First-principles data

We ran PET-MAD-S 1.6 (machine-learned potential) on Cs4Sn3PbI12 (space group Im-3m) and found that its bulk modulus K is 15 GPa.
When SnGeSTe (space group R3m) is calculated with PET-MAD-S 1.6 (machine-learned potential) (remark: doubtful: it relaxed to a cell whose proportions differ from the given one's by over 8%), the bulk modulus K is 26 GPa.